{"compound": "Al_Ga defect near the interface between amorphous Al₂O₃ and the amorphous InGaZnO₄ beneath it", "system": "at a depth of 4.0 Å in amorphous InGaZnO₄ from interface 1, 4-fold coordinated by O", "method": "TASK", "remark": "one site in one model; shallow levels aren't counted", "thermodynamically stable charge state for all Fermi levels in the gap of amorphous InGaZnO₄ [e]": 0.00}